DFT results

WC run on moganite (SiO2) (C2/c), (001) surface, 13.7 Å film (remark: doubtful: it includes the strain energy of another functional's geometry) finished: specific surface energy = 2.3 J/m^2; vs experimental value: SiO2 (phase not stated): mean surface energy = 0.287 J/m²
PBEsol run on Sc2CO (R-3m), (10-10) surface, 5.6 Å film finished: specific surface energy = 2.8 J/m^2
TASK run on ordered Mg0.25Zn0.75S0.75Se0.25 (Pm) finished: hole effective mass (harmonic mean over directions) = 0.506 m_e
MACE-MPA-0 (machine-learned potential) run on MgCdTe2 (R3m), Sb substituting for Mg, under -2% of biaxial strain in the (0001) plane ({111} on the underlying cubic axes), 1 in 7 finished: energy of substitution = 2.8 eV
PBEsol0 run on ordered Mg0.5Zn0.5SiN2 (Pc) finished: calculated maximum bandgap in the neighbourhood of the Fermi energy = 5.706 eV, calculated HOMO-LUMO gap = 5.706 eV
PBE run on MgAu, slab cut parallel to the (110) plane, with a thickness of about 9 Å finished: calculated E_g = 0.0 eV
PBE run on monoclinic InGaO3(001) surface, 5.9 Å thick (remark: doubtful: it includes the strain energy of another functional's geometry) finished: specific surface energy = 1.0 J/m^2
PBEsol run on Ti2AgCu (P4mm) finished: lowest zone-center optical phonon frequency (negative if imaginary) = 153.2 cm^-1
MS2 run on Ni3Pb2Se2 shandite, gallium-for-lead substitution (Ga_{Pb}) (8-fold site), 12.5% Ga doping (remark: doubtful) finished: near-Fermi-level density of states (DOS, window half-width ≈ 0.4 eV) = 0.506 states/eV per atom
PBE run on InBTeF4(110) surface (F-43m), 10.9 Å thick (remark: doubtful: the cells may differ in a second way, such as a distortion that only some of them made, so their differences needn't come from the stated change) finished: mean NN distance = 1.769 Å, extent of the slab's atomic coordinates along the surface normal = 13.98 Å, minimum interatomic distance = 1.350 Å
BLYP run on BeSnP2(110) surface (I-42d), 3.8 Å thick finished: VBM depth below vacuum = 5.2 eV
LDA run on germanium diselenide (P-3m1), atomically thin sheet, 1-layer slab finished: near-Fermi-level density of states (DOS, window half-width ≈ 0.2 eV) = 0.361 states/eV per atom